In3PAsSb (space group C222, #21) by PET-OMat-S (machine-learned potential) => E_f -0.16 eV atom⁻¹
MgHg4STe4 (space group I-4m2), at 6 GPa by LDA (remark: without LO-TO splitting) => highest-frequency Γ mode without LO–TO splitting 311 1/cm
Sc6Sn2SiTe3 (space group C2/m, #12), under 1.5 GPa pressure by r²SCAN (remark: without LO-TO splitting) => highest-frequency Γ mode without LO–TO splitting 303 1/cm
HfTaGe (space group Fmmm, #69) by optB88-vdW (remark: doubtful: it includes the strain energy of another functional's geometry) => E_f -0.41 eV atom⁻¹
TaNbCr4 (space group I-4m2) by MS-PBEl => cell volume per atom 13.5 Å3/atom
SnGe7Pb4 (space group P3m1, #156) by r²SCAN => calculated band gap 0.00 eV
K2PdCl3Br (space group Amm2) by HSE06 => calculated band gap 2.91 eV
RbAuS2 (space group Pmmm, #47) by PET-OMat-S (machine-learned potential) => min. optical phonon freq. at Γ (imag. as negative) 52.51 1/cm, Tr(κL)/3 at room temperature 1.968 W/m·K, lattice thermal conductivity (κxx + κyy + κzz)/3 at room temperature with one isotope per element 1.995 W/m·K